Simulation summary

[HSE06] orthorhombic AgKCsSb (#40): average bond length from Cs to its 15 closest atoms = 4.095 Å